* zircon-type HfSiO4, pair made of boron incorporated on the silicon sublattice and nitrogen incorporated on the oxygen sublattice, charge +3, spin 1/2, about C1 symmetry, nucleus: O with 1 N at 1.17 Å and 2 Hf at 2.43 to 2.59 Å, 1.17 Å from the atom with the most spin: r²SCAN on HSE06 geometries electric quadrupole interaction constant eQV_zz/h of O-17 7.36 MHz, integrated spin magnetization in the atom's Voronoi volume 0.228 electrons